The In_Ga-Mn_Ga complex in gallium(III) nitride (charge +2, spin 1, about C1 symmetry, nucleus: Ga with 4 N at 1.92 to 2.04 Å, 3.19 Å from the atom with the most spin) was studied in r2SCAN on HSE06 geometries (remark: the isotropic part lacks core polarization; in a test radical the isotropic part was over 25% off the all-electron value), where its gallium-69 contact hyperfine constant equals 27.6 MHz and its ⁶⁹Ga anisotropic hyperfine parameter b (A∥ = a + 2b) equals 2.03 MHz.

Ca on Ga's site next to interstitial Ga in β-Ga2O3 in C2/m (charge +1, spin 1/2, on the Ga site with 6 O at a mean 2.00 Å, about C1 symmetry, nucleus: Ga with 4 O at 1.82 to 2.12 Å and 1 Ga at 2.47 Å, part of the defect and with the most spin) was studied in PBEsol on HSE06 geometries (remark: this charge is never the stable one; the isotropic part lacks core polarization), where its gallium-69 contact hyperfine constant equals 1800 MHz and its ⁶⁹Ga anisotropic hyperfine parameter b (A∥ = a + 2b) equals 52.7 MHz.